We ran revPBE on a thin film exposing the (010) face of CrMnAs2 (≈12-Å-thick layer with the outermost Cr substituted by V, indices in the ordered crystal's lattice basis) and found that its net magnetic moment μ is 0.90 μB per atom.

When HfTi3O8 (C222) is calculated with DFT (PBE), the calculated max. energy gap near E_F is 2.325 eV and the calculated gap between the highest occupied and lowest unoccupied levels is 2.325 eV.

We ran HSEsol on the (0001) surface of A-type Y2O3 (P-3m1) (17.4 Å film) and found that its calculated E_g (direct) is 5.637 eV. Experimentally, bulk Y2O3 (cubic, Ia-3) has a band gap of 5.6 eV.

When a two-dimensional crystal of TaVS5 (Pmm2) (2L) is calculated with r²SCAN+D3(BJ) (remark: doubtful), the electron work function is 5.94 eV.

We ran PBE+U on the (100) facet of ZrTiO4 (zirconium titanate) (Pmn21) (5.9 Å thick film) and found that its E_vac − E_VBM is 7.27 eV.

We ran DFT-LDA on Li4MgZnSiGeO8 (Pm) (remark: doubtful: it includes the strain energy of another functional's geometry) and found that its ΔE_f is -2.48 eV/atom.

When a phosphorus-for-sulfur substitution (4-fold site) in AgTaS3 (Cmcm) (16.7% P-doped) is calculated with LDA (VWN) (remark: doubtful), the N(E) within ~0.4 eV of E_F is 0.252 states/eV per atom.

When a two-dimensional crystal of FeSe (ferrous selenide) (P4/nmm) (2L) is calculated with r2SCAN meta-GGA (remark: doubtful), the N(E) within ~0.2 eV of E_F is 0.707 states/eV per atom.

We ran DFT (PBE) on PtGe2 (platinum digermanide) (Pnnm) and found that its N(E) within ~0.2 eV of E_F is 0.384 states/eV per atom.

When Hf3Ru3BiAs2 (P3) is calculated with PET-OMat-S (machine-learned potential), the ΔE_f is -0.48 eV/atom.

We ran DFT (PBE) on a (11-20)-oriented ZnInAlS4 surface (R3m) (9.9 Å thick film) and found that its conduction band minimum below the vacuum level is 4.45 eV.

We ran optB86b-vdW on a (001)-oriented Ru2Al3 surface (I4/mmm) (14.3 Å thick film) (remark: doubtful) and found that its N(E) within ~0.2 eV of E_F is 0.203 states/eV per atom.

When Bi substituting for Hf in HfZrSi2O8 (I-4m2) (1 in 4) is calculated with DFT (PBE) (remark: doubtful), the ΔE_sub is 8.66 eV.

When a two-dimensional crystal of NaLiNb2Br12 (Pc) (2L) is calculated with PBE+D3(BJ) (remark: doubtful), the conduction band minimum below the vacuum level is 5.20 eV.

When a cobalt-for-iron substitution in FeNiB2 (Amm2) (16.7% Co-doped) is calculated with DFT (PBEsol), the cell parameter a is 3.000 Å, the cell length b is 2.845 Å, the c-axis lattice parameter is 7.261 Å, the ⟨d_NN⟩ (dopant site, 7-fold coordination) is 2.114 Å and the ΔV/V (per-atom volumes) is -0.195 %.

We ran r2SCAN meta-GGA on a (100)-oriented D022-TiGa3 surface (I4/mmm) (3.7 Å thick film) and found that its calculated VBM–CBM gap is 0.00 eV. In experiments on bulk TiGa3 (tetragonal, I4/mmm), the band gap is 0 eV (a metal, no gap).